{"formula": "LaRu2P2", "sg": "I4/mmm", "case": "(101) surface, 3.8 Å film", "xc": "DFT (r2SCAN)", "remark": "doubtful: it includes the strain energy of another functional's geometry", "E_surf [J/m^2]": 1.62}
{"formula": "SnPb2Se3", "sg": "P-3m1", "case": "(11-20) face, 6.4-Å-thick slab", "xc": "r2SCAN+rVV10", "E_surf [J/m^2]": 0.67}
{"formula": "cadmium tin phosphide", "sg": "R3m", "case": "(11-20) face, 8.3-Å-thick slab", "xc": "vdW-DF-C09", "remark": "doubtful: it includes the strain energy of another functional's geometry", "E_surf [J/m^2]": 0.71}
{"formula": "Al4GeO8", "sg": "C2/m", "case": "(001) face, 7.6-Å-thick slab", "xc": "DFT-PBE", "E_surf [J/m^2]": 1.28}
{"formula": "ordered Sc0.5Al0.5N", "sg": "C2/m", "case": "(010) face, 7.6-Å-thick slab", "xc": "DFT-PBEsol", "E_surf [J/m^2]": 2.94}
{"formula": "Au2Cu", "sg": "P-3m1", "case": "(0001) surface, 6.6 Å film", "xc": "DFT-PBEsol", "E_surf [J/m^2]": 0.81}
{"formula": "AuNi", "sg": "R-3m", "case": "(10-10) face, 5.7-Å-thick slab", "xc": "MACE-MPA-0 (machine-learned potential)", "E_surf [J/m^2]": 1.09}
{"formula": "CaF2-type nickel disilicide", "case": "(110) face, 7.6-Å-thick slab", "xc": "DFT (r2SCAN)", "remark": "doubtful: it includes the strain energy of another functional's geometry", "E_surf [J/m^2]": 1.23}
{"formula": "Heusler SnCo2Ti", "sg": "Fm-3m", "case": "(110) face, 4.2-Å-thick slab", "xc": "MACE-MPA-0 (machine-learned potential)", "E_surf [J/m^2]": 1.43}
{"formula": "iron palladium", "sg": "R-3m", "case": "(11-20) face, 6.7-Å-thick slab", "xc": "MACE-MPA-0 (machine-learned potential)", "E_surf [J/m^2]": 1.66}
{"formula": "magnesium metagermanate", "sg": "C2/m", "case": "(001) face, 11.9-Å-thick slab", "xc": "DFT (r2SCAN)", "remark": "doubtful: it includes the strain energy of another functional's geometry", "E_surf [J/m^2]": 1.07}
{"formula": "trigonal tellurium", "case": "(0001) face, 6.0-Å-thick slab", "xc": "DFT-PBE", "E_surf [J/m^2]": 0.17}
{"formula": "CuPt-ordered GaAlAs2", "sg": "R3m", "case": "(11-20) surface, 12.0 Å film", "xc": "DFT-PBEsol", "E_surf [J/m^2]": 0.76}
{"formula": "Mg2STe", "sg": "Cm", "case": "(010) surface, 6.5 Å film", "xc": "DFT-PBE", "E_surf [J/m^2]": 0.36}
{"formula": "TiZrN", "sg": "Cmmm", "case": "(100) face, 13.9-Å-thick slab", "xc": "PET-MAD-S 1.6 (machine-learned potential)", "E_surf [J/m^2]": 2.16}
{"formula": "Na2CoRuO4", "sg": "C2/m", "case": "(010) surface, 4.5 Å film", "xc": "PET-OMat-S (machine-learned potential)", "E_surf [J/m^2]": 1.05}
{"formula": "Ga2AlAs2Sb", "sg": "Pmn21", "case": "(100) surface, 6.2 Å film", "xc": "SevenNet-l3i5 (machine-learned potential)", "E_surf [J/m^2]": 0.54}
{"formula": "coloradoite (mercuric telluride)", "case": "(110) face, 11.5-Å-thick slab", "xc": "DFT-PBEsol", "E_surf [J/m^2]": 0.19}
{"formula": "Ga3NAs2", "sg": "I-4m2", "case": "(100) face, 5.7-Å-thick slab", "xc": "DFT-PBE", "E_surf [J/m^2]": 0.59}
{"formula": "copper(II) oxide", "sg": "P4_2/mmc", "case": "(101) face, 10.1-Å-thick slab", "xc": "DFT (LDA)", "remark": "doubtful: it includes the strain energy of another functional's geometry", "E_surf [J/m^2]": 0.93}
{"formula": "ordered Ta0.25Nb0.75", "sg": "Fm-3m", "case": "(110) face, 6.9-Å-thick slab", "xc": "PET-OMat-S (machine-learned potential)", "E_surf [J/m^2]": 2.07}
{"formula": "GaMgN", "sg": "P4/nmm", "case": "(100) face, 6.3-Å-thick slab", "xc": "PBEsol+D3(BJ)", "remark": "doubtful: it includes the strain energy of another functional's geometry", "E_surf [J/m^2]": 1.88}
{"formula": "W5Ta", "sg": "P2/m", "case": "(100) face, 10.9-Å-thick slab", "xc": "DFT (LDA)", "E_surf [J/m^2]": 4.12}
{"formula": "alpha-molybdenum disilicide", "sg": "I4/mmm", "case": "(001) face, 3.9-Å-thick slab", "xc": "PET-MAD-S 1.6 (machine-learned potential)", "E_surf [J/m^2]": 2.08}